When an O atom (bonded to 2 Ga and 1 Zn; 3.70 Å from the defect) at interstitial H (charge +1; as a hydroxyl; nearest metals Ga at 2.4 Å, Ga at 2.5 Å, Zn at 2.7 Å, Ga at 3.0 Å and Ga at 3.1 Å) in InGaZnO4 (amorphous) is calculated with LAK on r²SCAN geometries (remark: such values missed their lab check; a learned potential made the glass), the NQCC C_Q for ¹⁷O is 5.12 MHz.